First-principles data

KAgNi₂F₆ (P4/mmm) by r2SCAN+U -> Néel transition temperature 207 K, T_ord (mean field) 291 K, Weiss temperature θW -309 K, magnon bandwidth 75 meV, maximum spin wave speed c_max 26 km s⁻¹
Ca₂NiRh₃Ga₄ (P4̄m2) by r²SCAN -> Ca-site Vzz 0.92 ×10²¹ V/m², electric field gradient asymmetry η at the calcium nucleus 0.39, Ca quadrupolar coupling constant CQ (absolute value) 0.904 MHz, highest nuclear quadrupole resonance frequency of calcium 0.191 MHz, Ni-site Vzz 1.33 ×10²¹ V/m², electric field gradient asymmetry η at the nickel nucleus 0.00
Sr₃Co₂Ni₄P₆ (Immm) by r²SCAN -> average Bader charge of Sr 1.42 e, average Bader charge of Co 0.20 e, average Bader charge of Ni 0.09 e, average Bader charge of P -0.84 e
NaSrPd₄ (F4̄3m) by r²SCAN -> free-carrier plasma energy without interband screening 3.84 eV, lowest plasmon energy 9.00 eV, plasmonic quality factor −ε1/ε2 at 633 nm 0.45, total solar absorptance of an opaque surface 40 %, luminous transmittance of a 10 nm thick film 30 %, interband ε2 averaged over 800–2500 nm 30
C10H8FNO4 (P-1) by r2SCAN+rVV10 -> N-site Vzz -2.50 ×10²¹ V/m², electric field gradient asymmetry η at the nitrogen nucleus 0.40, N quadrupolar coupling constant CQ (absolute value) 1.23 MHz, highest nuclear quadrupole resonance frequency of nitrogen 1.05 MHz, F-site Vzz 27.3 ×10²¹ V/m², electric field gradient asymmetry η at the fluorine nucleus 0.19
BaCmSi₄N₇ (P6₃mc) by r²SCAN -> V/N 12.4 Å3/atom
Rb3Pm3PaS8 (R-3m) by r2SCAN+rVV10 -> net magnetisation without the 4f contribution 1 μB per formula unit, magnetic polarization J with 4f moments omitted 0.026 T
Pd₈BAs₂ (C2/m) by r²SCAN -> As 4p orbital occupancy per atom 3.4, EF-referenced center of mass of the occupied As 4p partial DOS -5.01 eV
Sr₂Au₄Zn₃In (P4̄m2) by r²SCAN -> reflectance at a wavelength of 450 nm 71 %, reflectance at a wavelength of 550 nm 71 %, reflectance at a wavelength of 633 nm 71 %, reflectance at a wavelength of 650 nm 72 %
ZnGeF₆ (Fm3̄m) by r²SCAN -> average Bader volume of Zn 8.3 Å³, average Bader volume of Ge 5.3 Å³, average Bader volume of F 14.7 Å³
TlCuPS₃ (P2₁/c) by HSE -> calculated band gap Eg 3.04 eV
Sr₂NpZrO₆ (C2/m) by r²SCAN -> ΔE to next VB (same spin) 0.01 eV